Simulation summary

bare cubic TaN(100), distorted, surface Ta atom (bonded to 5 N, and to F of the adsorbate; 0.5 Å below the adsorbate-free surface's top heavy atom) beside reacted CH3F (split into CH3 (on Ta) and F (on Ta)), coverage 0.65 per nm² by RPBE ΔSCF on r2SCAN+rVV10 geometries (remark: its lab check passed, but had no case like this; the thin slab distorts; the surface is metastable, as it has a lower form; the slab is probably too thin, so it may be 0.4 eV off; its calibration, in a metal, may not carry over; other products may be lower) -> core-level Ta 4f7/2 binding energy (from the Fermi level, calibrated to one measured line) 24.24 eV
gas-phase reaction of PtCl2(CO)2 with GeH4 giving the oxidative-addition product PtH(GeH3)Cl2(CO)2 by transition-state theory with Eckart tunneling on CCSD(T)//ωB97X-D3(BJ) (remark: the same calculation in ωB97M-V missed its lab check on rates; may be far slower at low pressure; its basis overbinds saddles with such heavy atoms, so the barrier is probably too low) -> log10 of the rate constant in cm³ molecule⁻¹ s⁻¹ (100 °C, high-pressure limit) -24.2, log10 of the rate constant in cm³ molecule⁻¹ s⁻¹ (200 °C, high-pressure limit) -21.8, log10 of the rate constant in cm³ molecule⁻¹ s⁻¹ (300 °C, high-pressure limit) -20.2, log10 of the rate constant in cm³ molecule⁻¹ s⁻¹ (400 °C, high-pressure limit) -19.1
zirconium(IV) carbide (ZrC) in Fm-3m, point defect Zn_C by PBEsol on r2SCAN geometries (remark: not checked against measurements) -> solution energy (against bulk Zn and diamond) 2.96 eV
CH3OH* dissociation to CH2OH* + H* on (CH3)3CN/Mo(110) with 2.9 (CH3)3CN species/nm², 1.75 nm² cell by optB88-vdW//rev-vdW-DF2 (remark: the same calculation in rev-vdW-DF2 missed its lab check on clean surfaces' barriers) -> activation barrier from the adsorbed reactant 0.91 eV, reverse activation barrier from the separately adsorbed products 1.50 eV, energy of the transition state relative to the gas-phase reactant 0.36 eV